Computed values

| Compound | Case | Method | Remark | Adsorption energy E_ads (negative = exothermic) [eV] |
|---|---|---|---|---|
| adsorbed BF3 on hydroxylated hexagonal-phase La2O3(0001) with a hydroxyl density of 10.0 OH nm⁻² | adsorbed as the whole molecule, 0.83 per square nanometre | rev-vdW-DF2//r2SCAN+rVV10 | not checked against measurements; one of several forms of this termination; the surface is metastable, as it has a lower form | -2.20 |